Task: estimate the r2SCAN meta-GGA result for Heusler Co2FeSn (space group Fm-3m).
Answer: G 85 GPa and E 221 GPa